learned potential, on a structure that it relaxed and DFT didn't predicts that a (101̄4)-oriented surface of C₂TaZr (R3̄m) (slab: large) has an adsorption energy of O by a learned potential, on a structure that it relaxed and DFT didn't of 0.136 eV.